DFT results

bare Ta(110), surface Ta atom (bonded to H and 10 Ta; 0.1 Å above the adsorbate-free surface's top heavy atom) beside reacted AlMe2Cl (split into C2H5Al (on Ta), H (on Ta) and Cl (on Ta)), coverage 0.81 per nm² by PBEsol ΔSCF on r²SCAN+rVV10 geometries (remark: its lab check passed, but had no case like this; other products may be lower) -> BE(Ta 4f7/2) relative to the Fermi edge with single-line experimental calibration 22.16 eV, ΔBE(Ta 4f7/2) vs. the substrate peak 0.59 eV
distorted cubic TaN(100) without adsorbates, surface Ta atom (bonded to 5 N, and to C of the adsorbate; 0.5 Å below the adsorbate-free surface's top heavy atom; one of 2 alike) beside intact adsorbed C2H4, coverage 0.65 per nm² by r²SCAN ΔSCF on r²SCAN+rVV10 geometries (remark: its lab check passed, but had no case like this; the thin slab distorts; the surface is metastable, as it has a lower form; the slab is probably too thin, so it may be 0.4 eV off; its calibration, in a metal, may not carry over) -> BE(Ta 4f7/2) relative to the Fermi edge with single-line experimental calibration 23.66 eV